Computed values

CsRbSnI6 (F-43m)
functional: MACE-MPA-0 (machine-learned potential)
remark: doubtful: the cell and its end members may not have kept one structure
mixing energy relative to Cs2SnI6 and Rb2SnI6 in the Fm-3m structure: 0.264 meV/atom